First-principles data

Formula	Space group	Theory	Remark	Energy of mixing from Bi3Te4 and Bi3S4 in the R-3m structure [meV/atom]
Bi3TeS3	Cm	r2SCAN+D3(BJ)	doubtful	-5.782